InGaZnO4 in a low-density amorphous state at 5.24 g/cm³, O atom (bonded to 2 In and 2 Zn; 3.75 Å from the defect) at an O vacancy (charge +2; the missing O was bonded to 1 In, 1 Ga and 1 Zn; nearest metals In at 2.6 Å, Zn at 2.9 Å and Zn at 3.4 Å) by LAK on r2SCAN geometries (remark: such values missed their lab check; a learned potential made the glass; includes a lasting rearrangement of the glass) => ¹⁷O C_Q 2.98 MHz
amorphous In-Ga-Zn-O (In:Ga:Zn = 5:1:3), O atom (bonded to 4 In; 3.05 Å from the defect) at an O vacancy holding one H (charge +1; as H on metal; the missing O was bonded to 3 In and 1 Zn; nearest metals In at 2.0 Å, In at 2.4 Å, In at 2.5 Å, Zn at 2.9 Å and In at 3.4 Å) by LAK on r2SCAN geometries (remark: such values missed their lab check; a learned potential made the glass; the structure isn't a minimum in HSE06) => ¹⁷O C_Q 3.07 MHz
amorphous In-Ga-Zn-O (In:Ga:Zn = 2:1:2), O atom (bonded to 1 In, 1 Ga and 2 Zn at 1.93 to 2.22 Å), quenched, defect-free, sample ID 2 by LAK on r2SCAN geometries (remark: such values missed their lab check; a learned potential made the glass) => ¹⁷O C_Q 3.35 MHz
amorphous In-Ga-Zn-O (In:Ga:Zn = 3:1:1), O atom (bonded to 2 In and 1 Ga; 2.87 Å from the defect) at an O vacancy holding one H (charge +1; as H on metal; the missing O was bonded to 2 In and 2 Zn; nearest metals Zn at 2.0 Å, In at 2.1 Å, In at 2.4 Å, Zn at 2.6 Å and Zn at 3.1 Å) by r²SCAN (remark: such values missed their lab check; a learned potential made the glass) => ¹⁷O C_Q 1.94 MHz, asymmetry parameter of the nuclear quadrupole interaction 0.48
amorphous In-Ga-Zn-O (In:Ga:Zn = 1:3:2), O atom (bonded to 3 Ga and 1 Zn; 3.50 Å from the defect) at interstitial H (charge -1; as H on metal; nearest metals In at 1.8 Å, Ga at 2.7 Å, Ga at 2.7 Å, Zn at 2.8 Å and Zn at 2.9 Å) by HSE06 on r2SCAN geometries (remark: such values missed their lab check; a learned potential made the glass; usually not the lowest form at this charge) => ¹⁷O C_Q -2.57 MHz
amorphous In-Ga-Zn-O (In:Ga:Zn = 1:4:1), O atom (bonded to 1 In and 2 Ga; 2.78 Å from the defect) at an O vacancy (charge +2; the missing O was bonded to 1 In and 2 Ga; nearest metals In at 2.2 Å, Ga at 2.7 Å, Ga at 2.8 Å, In at 3.3 Å and Ga at 3.5 Å) by r²SCAN (remark: such values missed their lab check; a learned potential made the glass) => ¹⁷O C_Q -4.60 MHz, asymmetry parameter of the nuclear quadrupole interaction 0.52
amorphous In-Ga-Zn-O (In:Ga:Zn = 4:2:3), O atom (bonded to 2 In and 1 Zn at 1.91 to 2.12 Å), quenched, defect-free, sample ID 5 by LAK on r2SCAN geometries (remark: such values missed their lab check; a learned potential made the glass) => ¹⁷O C_Q 4.59 MHz
a-InZnO (In:Zn = 1:1), O atom (bonded to 2 In and 2 Zn; 1.68 Å from the defect) at interstitial H (charge +1; as a hydroxyl; nearest metals In at 2.6 Å, Zn at 2.6 Å, In at 2.7 Å, In at 2.9 Å and In at 3.0 Å) by r²SCAN (remark: such values missed their lab check; a learned potential made the glass; includes a lasting rearrangement of the glass) => ¹⁷O C_Q -2.96 MHz, asymmetry parameter of the nuclear quadrupole interaction 0.33
a-InGaO (In:Ga = 1:1), O atom (bonded to 2 In and 1 Ga at 1.82 to 2.21 Å), quenched, defect-free, sample ID 2 by r²SCAN (remark: such values missed their lab check; a learned potential made the glass) => ¹⁷O C_Q 4.09 MHz, asymmetry parameter of the nuclear quadrupole interaction 0.41
amorphous In-Ga-Zn-O (In:Ga:Zn = 2:1:3), O atom (bonded to 1 In, 1 Ga and 2 Zn at 1.90 to 2.19 Å), quenched, defect-free, sample ID 1 by HSE06 on r2SCAN geometries (remark: such values missed their lab check; a learned potential made the glass) => ¹⁷O C_Q -1.39 MHz
amorphous In-Ga-Zn-O (In:Ga:Zn = 3:1:2), O atom (bonded to 1 In and 3 Zn; to 2 In and 2 Zn without the defect; 3.75 Å from the defect) at interstitial H (charge +1; as a hydroxyl; nearest metals Zn at 2.2 Å, Ga at 2.5 Å, Ga at 2.8 Å, Zn at 2.8 Å and In at 3.0 Å) by LAK on r2SCAN geometries (remark: such values missed their lab check; a learned potential made the glass) => ¹⁷O C_Q 1.84 MHz
amorphous In-Ga-Zn oxide (In:Ga:Zn = 1:2:1), O atom (bonded to 3 Ga; 3.77 Å from the defect) at an O vacancy holding two H (charge +2; as one H on metal and a hydroxyl; the missing O was bonded to 2 In, 1 Ga and 1 Zn; nearest metals Zn at 2.0 Å, Ga at 2.1 Å, In at 2.5 Å, In at 2.9 Å and Ga at 3.2 Å) by HSE06 on r2SCAN geometries (remark: such values missed their lab check; a learned potential made the glass) => ¹⁷O C_Q 5.25 MHz
amorphous In-Ga-Zn-O (In:Ga:Zn = 10:1:1), O atom (bonded to 3 In and 1 Zn; 3.79 Å from the defect) at an O vacancy holding two H (charge +2; as one H on metal and a hydroxyl; the missing O was bonded to 4 In; nearest metals In at 2.1 Å, In at 2.2 Å, In at 2.3 Å, In at 2.3 Å and In at 3.4 Å) by HSE06 on r2SCAN geometries (remark: such values missed their lab check; a learned potential made the glass) => ¹⁷O C_Q -2.32 MHz
amorphous In-Ga-Zn-O (In:Ga:Zn = 4:1:1), O atom (bonded to 2 In and 1 Ga; 3.43 Å from the defect) at an O vacancy (charge +2; the missing O was bonded to 2 In and 1 Ga; nearest metals In at 2.1 Å, In at 2.2 Å, Ga at 2.2 Å, In at 3.2 Å and In at 3.9 Å) by r²SCAN (remark: such values missed their lab check; a learned potential made the glass) => ¹⁷O C_Q 4.50 MHz, asymmetry parameter of the nuclear quadrupole interaction 0.67
a-InZnO (In:Zn = 1:3), O atom (bonded to 1 In and 3 Zn; 3.39 Å from the defect) at an O vacancy holding one H (charge -1; as H on metal; the missing O was bonded to 1 In and 3 Zn; nearest metals Zn at 2.0 Å, Zn at 2.1 Å, Zn at 2.4 Å, In at 2.5 Å and Zn at 3.1 Å) by r²SCAN (remark: such values missed their lab check; a learned potential made the glass; it may ionize in a larger cell; metals trap two of the electrons, and in HSE06 such forms are almost never as stable as charge +1; includes a lasting rearrangement of the glass) => ¹⁷O C_Q 2.26 MHz, asymmetry parameter of the nuclear quadrupole interaction 0.04
amorphous In-Ga-Zn-O (In:Ga:Zn = 1:1:2), O atom (bonded to 1 In, 1 Ga and 2 Zn; 2.88 Å from the defect) at an O vacancy holding one H (charge +1; as H on metal; the missing O was bonded to 1 In, 1 Ga and 2 Zn; nearest metals Zn at 2.0 Å, Zn at 2.0 Å, In at 2.2 Å, Ga at 2.5 Å and Zn at 3.4 Å) by HSE06 on r2SCAN geometries (remark: such values missed their lab check; a learned potential made the glass) => ¹⁷O C_Q -2.70 MHz
non-crystalline In2O3, O atom (bonded to 4 In; 2.95 Å from the defect) at interstitial H (charge -1; as a hydroxyl; nearest metals In at 2.6 Å, In at 2.7 Å, In at 3.0 Å, In at 3.1 Å and In at 3.2 Å) by LAK on r2SCAN geometries (remark: such values missed their lab check; a learned potential made the glass; it may ionize in a larger cell; metals trap two of the electrons, and in HSE06 such forms are almost never as stable as charge +1; includes a lasting rearrangement of the glass) => ¹⁷O C_Q -1.00 MHz
a-InGaO (In:Ga = 3:1), O atom (of a hydroxyl; neighbours In at 2.13 Å (which has 6 O), Ga at 2.20 Å (5 O), In at 2.25 Å (5 O); H at 0.972 Å; 0.97 Å from the defect) at interstitial H (charge +1; as a hydroxyl; nearest metals In at 2.8 Å, Ga at 2.9 Å, In at 2.9 Å, In at 3.1 Å and In at 3.1 Å) by LAK on r2SCAN geometries (remark: such values missed their lab check; a learned potential made the glass; includes a lasting rearrangement of the glass) => ¹⁷O C_Q -6.56 MHz, asymmetry parameter of the nuclear quadrupole interaction 0.24
amorphous In-Ga-Zn oxide (In:Ga:Zn = 5:1:6), O atom (bonded to 2 In, 1 Ga and 1 Zn; 2.83 Å from the defect) at interstitial H (charge -1; as H on metal; nearest metals Zn at 1.6 Å, In at 2.0 Å, Zn at 3.0 Å, Ga at 3.1 Å and Zn at 3.2 Å) by r²SCAN (remark: such values missed their lab check; a learned potential made the glass; usually not the lowest form at this charge) => ¹⁷O C_Q -2.98 MHz, asymmetry parameter of the nuclear quadrupole interaction 0.43
amorphous In-Ga-Zn-O (In:Ga:Zn = 2:3:1), O atom (bonded to 1 In, 2 Ga and 1 Zn; 2.68 Å from the defect) at interstitial H (charge -1; as a hydroxyl; nearest metals Zn at 2.5 Å, Ga at 2.6 Å, In at 2.8 Å, In at 2.9 Å and In at 3.0 Å) by r²SCAN (remark: such values missed their lab check; a learned potential made the glass; metals trap two of the electrons, and in HSE06 such forms are almost never as stable as charge +1; includes a lasting rearrangement of the glass) => ¹⁷O C_Q -2.06 MHz, asymmetry parameter of the nuclear quadrupole interaction 0.53
amorphous In-Ga-Zn oxide (In:Ga:Zn = 2:1:1), O atom (bonded to 3 In and 1 Zn; to 2 In and 1 Zn without the defect; 2.78 Å from the defect) at interstitial H (charge -1; as H on metal; nearest metals Zn at 1.7 Å, In at 1.9 Å, In at 2.6 Å, Zn at 2.7 Å and In at 3.0 Å) by r²SCAN (remark: such values missed their lab check; a learned potential made the glass; usually not the lowest form at this charge) => ¹⁷O C_Q 3.52 MHz, asymmetry parameter of the nuclear quadrupole interaction 0.24
a-InZnO (In:Zn = 1:2), O atom (bonded to 1 In and 2 Zn at 1.94 to 2.03 Å), quenched, defect-free, sample ID 1 by HSE06 on r2SCAN geometries (remark: such values missed their lab check; a learned potential made the glass) => ¹⁷O C_Q 3.91 MHz
a-InZnO (In:Zn = 2:1), O atom (bonded to 4 In at 2.16 to 2.37 Å), quenched, defect-free, sample ID 2 by r²SCAN (remark: such values missed their lab check; a learned potential made the glass) => ¹⁷O C_Q -2.56 MHz, asymmetry parameter of the nuclear quadrupole interaction 0.33
a-GaZnO (Ga:Zn = 1:2), O atom (bonded to 1 Ga and 3 Zn; 2.85 Å from the defect) (the lower in coupling of 2 such) at an O vacancy holding two H (charge +2; as one H on metal and a hydroxyl; the missing O was bonded to 2 Ga and 1 Zn; nearest metals Ga at 1.8 Å, Ga at 1.9 Å, Zn at 2.3 Å, Zn at 2.7 Å and Zn at 3.6 Å) by HSE06 on r2SCAN geometries (remark: such values missed their lab check; a learned potential made the glass) => ¹⁷O C_Q -2.80 MHz
amorphous In-Ga-Zn-O (In:Ga:Zn = 1:3:6), O atom (bonded to 1 In and 2 Zn; to 1 In and 3 Zn without the defect; 3.35 Å from the defect) at an O vacancy (charge +2; the missing O was bonded to 1 Ga and 3 Zn; nearest metals Zn at 2.1 Å, Ga at 2.3 Å, Zn at 2.5 Å, Zn at 2.6 Å and Zn at 3.1 Å) by HSE06 on r2SCAN geometries (remark: such values missed their lab check; a learned potential made the glass; includes a lasting rearrangement of the glass) => ¹⁷O C_Q 4.37 MHz
amorphous Ga2O3, O atom (bonded to 3 Ga at 1.91 to 1.95 Å), defect-free, quenched sample 2 by r2SCAN with semicore states (remark: such values missed their lab check; a learned potential made the glass) => ¹⁷O C_Q 4.85 MHz
a-InGaO (In:Ga = 2:1), O atom (bonded to 3 In; 2.57 Å from the defect) at interstitial H (charge -1; as a hydroxyl; nearest metals Ga at 2.4 Å, In at 2.5 Å, Ga at 2.6 Å, In at 2.6 Å and In at 2.7 Å) by r²SCAN (remark: such values missed their lab check; a learned potential made the glass; metals trap two of the electrons, and in HSE06 such forms are almost never as stable as charge +1) => ¹⁷O C_Q 4.48 MHz, asymmetry parameter of the nuclear quadrupole interaction 0.50
amorphous In-Ga-Zn oxide (In:Ga:Zn = 2:2:1), O atom (bonded to 2 Ga and 1 Zn at 1.85 to 2.05 Å), defect-free, quenched sample 1 by r²SCAN (remark: such values missed their lab check; a learned potential made the glass) => ¹⁷O C_Q 4.33 MHz, asymmetry parameter of the nuclear quadrupole interaction 0.83